Computed values

Mn on the Al site at the coincidence interface between RuAl(110) and O-terminated α-quartz SiO2(0001) (1 solute per 1.26 nm², 10:6 surface unit cell match, twist angle 0°, SiO2 strain 1.1% and -1%) was studied in r2SCAN (remark: not checked against measurements; an idealized interface, with no sites tried inside the SiO2; the partner has distorted; the host has moments that may be an artifact; the interface was relaxed in a higher electronic state; the conductor would break within itself first; the fracture surfaces are metastable; the bare oxygen-rich face may have a lower form), where its surface segregation energy of a substitutional solute from bulk RuAl onto the RuAl fracture surface (< 0 when bound) equals -0.49 eV.